We ran r2SCAN meta-GGA on TaNbSb2O10 (space group Amm2) (remark: doubtful) and found that its hole mass (harmonic mean over directions) is 8.175 m_e. We ran DFT-LDA on LiRbK2OI2 (space group I4mm) (remark: doubtful) and found that its hole mass (harmonic mean over directions) is 1.386 m_e. When GaAl3AsP2Sb (space group Cm) is calculated with optPBE-vdW, the hole mass (harmonic mean over directions) is 0.217 m_e, the highest zone-centre vibration of the computed cell is 387.6 cm⁻¹ and the energy of mixing from GaAl3P3Sb and GaAl3As3Sb in the R3m structure is 3.362 meV/atom. We ran DFT (PBEsol) on LaLu3Te4F4 (space group Imm2) and found that its hole mass (harmonic mean over directions) is 0.350 m_e, its shear modulus (Hill average) is 43.97 GPa, its Young's modulus (Hill average) is 112.2 GPa, its Poisson's ratio (Hill average) is 0.276 and its longitudinal speed of sound in a polycrystal is 4.114 km/s. We ran DFT (PBEsol) on CsNa2SbSeS3 (space group Cm) and found that its hole mass (harmonic mean over directions) is 1.824 m_e, its shear modulus (Hill average) is 8.25 GPa, its Young's modulus (Hill average) is 21.58 GPa, its highest zone-centre vibration of the computed cell is 365.1 cm⁻¹, its energy of mixing from CsNa2SbSe4 and CsNa2SbS4 in the I-42m structure is 0.348 meV/atom and its Poisson's ratio (Hill average) is 0.308. We ran r2SCAN meta-GGA on potassium lanthanum indium iodide (KLaIn2I6) (space group R3) and found that its hole mass (harmonic mean over directions) is 0.891 m_e. When GaAlB2N4 (space group Amm2) is calculated with DFT (PBEsol), the hole mass (harmonic mean over directions) is 0.619 m_e, the shear modulus (Hill average) is 178.4 GPa, the Young's modulus (Hill average) is 437.4 GPa, the Poisson's ratio (Hill average) is 0.226 and the Vickers hardness (empirical estimate) is 26.93 GPa. When W4Se5STe2 (space group Cm) is calculated with r²SCAN+rVV10 (remark: doubtful), the hole mass (harmonic mean over directions) is 0.631 m_e.